DFT results

Compound; Space group; Functional; Remark; Highest-frequency Γ mode without LO–TO splitting [cm⁻¹]
yttrium monoaluminate; Imma, #74; DFT-r2SCAN; without LO-TO splitting; 777
Sn₂SiS₄; P2₁/c, #14; r2SCAN+rVV10; without LO-TO splitting; 553